Crystal	Space group	System	Functional	Remark	Result
Ti3Pt3Ge2Si	P3m1	+0.5% biaxial strain in the (0001) plane	GGA-PBE	-	E$_{strain}$ 0.799 meV per atom; avg. in-plane stress (+ = tension) 1.444 GPa
La$_{2}$YScO$_{6}$	Amm2	at 15 GPa	GGA-PBEsol	doubtful	effective mass of electrons 2.24 m_0